Calculated properties

Ti(0001) with 3.4 Br per nm² on its terrace, etch step *TiBr3 + *Br → TiBr4(g) (the Ti is an adatom, and takes Br from the terrace), 1.19 nm² cell by r²SCAN+rVV10 (remark: r2SCAN+rVV10's magnetism here may be an artefact; the saddle may be that of another motion) => zero-point correction to the activation barrier (from an intermediate) 0.00 eV
silanol-terminated SiO2(101) in the α-cristobalite structure, α_OH = 4.9 OH/nm² (single silanols only), reaction O-Sb(OEt)2* + H → O-Sb(OEt)* + EtOH (ligand's removal by a hydrogen atom; following O-H* + Sb(OEt)3 → O-Sb(OEt)2* + EtOH; the grafted Sb is bonded to one O of the surface), 1.63 nm² supercell by rev-vdW-DF2//r²SCAN+rVV10 (remark: not checked against measurements; a lower path may exist) => forward reaction barrier from the adsorbed state 0.27 eV, E_TS − E(separated reactants) 0.20 eV, reverse activation barrier measured from the adsorbed final state 1.90 eV, max(E_j − E_i) over all states i and later states j of the reaction path, including the desorbed state 0.82 eV
cubic aluminium nitride (F-43m), Ga_Al at the (111) intrinsic stacking fault, in the q = 0 charge state by PBEsol on rescaled r²SCAN geometries (VASP) (remark: not checked against measurements) => E_seg at the site nearest the fault plane, negative for binding 0.060 eV, E_seg at the most stable site near the fault, negative for binding 0.002 eV
the reaction Hf(N(CH3)2)* + H* → Hf* + HN(CH3)2* on Hf/N-terminated HfN(100) by rev-vdW-DF2 (remark: this method missed its lab check; the saddle is only one stage's, and another may be higher; DFT didn't follow the whole path) => E_act vs. separately adsorbed reactants 1.86 eV
amorphous In-Ga oxide (In:Ga = 1:5), O atom (bonded to 1 In and 2 Ga at 1.86 to 2.07 Å), defect-free, quenched sample 4 by r²SCAN with semicore states (remark: such values missed their lab check; a learned potential made the glass) => ¹⁷O quadrupole coupling constant (C_Q) 5.64 MHz
hexagonal boron nitride (P6_3/mmc), layered hexagonal, shear on the (10-10) plane toward [-12-10], all other stress components held at zero by r²SCAN+rVV10 (remark: past the first instability in r2SCAN+rVV10) => deformation energy (24.5% strain in shear) 562.4 meV/atom, deformation energy (28% strain in shear) 717.7 meV/atom, deformation energy (31.5% strain in shear) 883.0 meV/atom, deformation energy (35% strain in shear) 1055.0 meV/atom, deformation energy (38.5% strain in shear) 1227.5 meV/atom, deformation energy (42% strain in shear) 1398.2 meV/atom
step HF* + O* → OH* + F* on the (100) facet of Ir by harmonic transition-state theory on r²SCAN+rVV10//rev-vdW-DF2 (remark: the same calculation in rev-vdW-DF2 missed its lab check on barriers; a lower minimum than the products' lies just after the saddle; no saddle was found on the path) => log10 of the reverse rate coefficient in s⁻¹ per surface site at 300 °C, for unit coverages of the reacting species 8.5
α-AlF3(01-12) with one added AlF3 unit, reaction Al* + 3 F* + CH3CN(g) → AlF3(CH3CN)(g) at the added Al atom (originally bonded to 5 F), 1.92 nm² cell by RPBE//r²SCAN+rVV10 (remark: not checked against measurements) => overall reaction energy, normalized per atom removed 0.67 eV
amorphous gallium zinc oxide with an atomic Ga:Zn ratio of 1:2, O atom (neighbours Ga at 1.91 Å (which has 4 O), Zn at 1.97 Å (4 O), Zn at 2.09 Å (4 O), Zn at 2.21 Å (4 O)), defect-free, melt-quenched sample 5, broadened by 1 eV, energy scale aligned to the experimental peak of ZnO by LAK with a full core hole on r²SCAN geometries (remark: not checked against measurements; a learned potential made the glass) => O K-edge absorption cross section at the 1st of 3 peaks 1.37 Mb, O K-edge absorption cross section at the 2nd of 3 peaks 0.95 Mb, maximum cross-section of the 3rd of 3 peaks in the O K-edge absorption spectrum 0.38 Mb
clean (110) surface of AlSb, neutral Be atom on Al's site, 1.61 nm² supercell by r²SCAN+rVV10 => average bond length between Be in the outermost atomic layer and its host neighbors 2.43 Å, mean distance from Be in the second atomic layer to its bonded host neighbours 2.48 Å, average bond length between Be in the third atomic layer and its host neighbors 2.49 Å, average Be bond length to host neighbours, 4th atomic layer 2.49 Å, mean distance from beryllium in the sixth atomic layer to its bonded host neighbours 2.49 Å
adsorbed Pt monomer on fully H-capped Si(111) (one H per topmost Si) by r²SCAN+rVV10 (remark: this method missed its lab check on barriers; it lies within the top layers, so is no ordinary adatom; the saddle lies beneath the surface) => hopping barrier along the easiest diffusion direction 0.475 eV
bixbyite yttrium sesquioxide, O_i-Al_Y associate, charge -2, C1 symmetry, atom: the defect's Al, with 4 O as neighbours by DFT-r2SCAN => highest single-atom vibrational wavenumber with all other atoms frozen 505 1/cm, Einstein wavenumber along the intermediate principal axis (all other atoms fixed) 499 1/cm, Einstein wavenumber along the softest principal axis (all other atoms fixed) 482 1/cm